Computed values

Formula & Space group & System & Method & Remark & Result \\
\hline
Sn4Ge3Si3 & R3m & sheared by +3.6% between the [11-20] and [0001] axes & DFT-PBE & - & D(E) averaged from about 0.2 eV below to about 0.2 eV above E_F 0.103 states/eV per atom; strain energy per atom 3.130 meV atom⁻¹; shearing stress (τ) 1.001 GPa \\
Si3Ge2Sn & P3m1 & +3.6% biaxial strain in the (0001) plane, other dimensions held & GFN1-xTB (tight binding) & without LO-TO splitting & ω_max(Γ) 352 cm⁻¹ \\
In6As3SbP2 & P31m & -1% uniaxial strain parallel to [0001] & DFT-PBEsol & - & theoretical bandgap 0.00 eV \\
ScTaO4 & Cmc21 & - & DFT (r2SCAN) & - & density ρ 6.317 g/cm³; mean distance to the closest neighbouring atom 1.957 angstrom; length of lattice vector a 3.733 angstrom; cell length b 15.65 angstrom; length of lattice vector c 5.219 angstrom \\